DFT results

crystal & symmetry & theory & average volume per atom [A^3/atom] \\
\hline
Ni$_3$Fe$_3$O$_8$ & Imm2 & r2SCAN & 10.1 \\
Tb$_3$TiBi$_5$ & P6$_3$/mcm & r2SCAN+rVV10 & 26.9 \\
MnTi$_3$O$_6$ & P1 & r2SCAN+U & 10.8 \\
SnCl2F2 & I4/mmm & r2SCAN+rVV10 & 23.6 \\
Pt$_5$SnSi & P4/mmm & r2SCAN & 16.1 \\
K$_2$TeI$_6$ & R-3 & r2SCAN+rVV10 & 41.8 \\
Sc$_3$Ti$_2$AlGe$_2$ & Cmcm & PBE & 18.9 \\
PaNiAsN & P4/nmm & r2SCAN & 15.2 \\